Calculated properties

At the HSE06 ΔSCF on r2SCAN+rVV10 geometries level, a C atom (bonded to 3 H and C; 2.1 Å above the adsorbate-free surface's top heavy atom; one of 2 alike) of intact adsorbed AlEt3 on bare monoclinic-phase HfO2 (001) substrate (adsorbate coverage of 0.95 per nm²) (remark: its lab check passed, but had no case like this; the surface is metastable, as it has a lower form; at best metastable, as a reacted form is lower) shows a C 1s binding energy (referenced to the vacuum level of the adsorbate-free surface, calibrated to one measured line) of 289.77 eV.
At the r2SCAN on r2SCAN+rVV10 geometries level, a C atom (in C6H18N3O3Zr; bonded to 2 H, N and O) of the adsorbed product of the step O-Zr(NMe2)3* + O3 → O-Zr(NMe2)2(NMeCH2-OOOH)* (earlier: Zr(NMe2)4 binds at O-H and loses NMe2 as HNMe2) on α-cristobalite SiO2(101) with 4.9 single silanols per nm² (coverage 0.61 per nm²) (remark: the product may have lower forms) shows a C Bader charge (ground state) of 0.80 e, a final-state Bader charge of C, including the core-hole charge of -0.29 e and an extra electrons in the adsorbate's Bader volumes with the core hole relative to the ground state (overestimate of charge transfer) of 0.11.